| crystal | space group | case | functional | remark | result |
|---|---|---|---|---|---|
| Ga2Fe9Ge3Te8 | No. 187 | - | DFT (r2SCAN) | - | bulk modulus B 33 GPa |
| sodium niobate | No. 148 | - | r²SCANh | - | magnetization M 0.00 μ_B/atom |
| SnNi2Ti2 | No. 136 | - | DFT (r2SCAN) | - | magnetization M 0.00 μ_B/atom |
| CsSbTe4 | P-1 | - | r²SCAN+rVV10 | - | magnetization M 0.00 μ_B/atom |
| PtTe3 | No. 12 | - | r²SCAN+rVV10 | - | volume 26.2 Å³/atom |
| dizirconium carbide | No. 136 | - | DFT-PBEsol | - | magnetization M 0.00 μ_B/atom |
| Fe2CrTi2O8 | Pc | - | Meep, on r²SCAN+U with the gap of HSE06 | - | WGP ER (λ = 193 nm) 40.1 dB; wire-grid transmission for the passed polarisation at 193 nm 28 % |
| SOF2 | P21/c | (010) surface | r²SCAN+rVV10 | - | surface energy per unit area 0.15 J/m² |
| Zr6In2N | Fm-3m | (111) surface | DFT (r2SCAN) | - | E_vac − EF 4.01 eV |
| CdAu2Pd3 | No. 65 | - | DFT (r2SCAN) | - | electron-phonon resistivity at 300 K 3.1 micro-ohm cm |
| Nb3CuO8 | No. 2 | temperature: 300 | Boltzmann equation in the hybrid HSE06 | - | average κL at 300 K (HSE06, BTE) 6.61 W m⁻¹ K⁻¹; lowest principal lattice thermal conductivity (LTC) at 300 K from an HSE06 phonon BTE calculation 3.31 W m⁻¹ K⁻¹; κL,max/κL,min at 300 K (HSE06, BTE) 2.77; mean relative phonon linewidth at 300 K (BTE, HSE06) 2.04 %; off-diagonal fraction κOD/κL at 300 K from phonon Boltzmann transport at the HSE06 level 8.63 % |
| Ga3Mg7 | No. 186 | - | DFT (r2SCAN) | - | bandwidth of hyperbolic dispersion 0.00 eV; CIELAB chroma C*ab 0.0; CIE 1976 lightness (L*) 91; a* (+ red, − green) 0.00; color coordinate b* 0.0; minimum plasma energy over polarizations 3.61 eV |
| Nb3Ta10TiC7 | No. 143 | - | DFT (r2SCAN) | - | magnetization M 0.00 μ_B/atom |
| ReZr8 | No. 148 | (2-1-13)-oriented surface | DFT (r2SCAN) | - | surface energy per unit area 1.72 J/m² |
| Rb4LiSn8TeI3Cl16 | P1 | - | HSEsol | - | volume 33.2 Å³/atom |
| RaCr2VO6 | Cmc21 | temperature: 300 | Boltzmann equation in r²SCAN+U | without scattering by spins | directionally averaged κL at 300 K (BTE, r2SCAN+U) 8.74 W m⁻¹ K⁻¹; lowest directional κL at 300 K (r²SCAN+U) 3.23 W m⁻¹ K⁻¹; lattice thermal conductivity anisotropy κ_max/κ_min at 300 K (r2SCAN+U) 3.7 |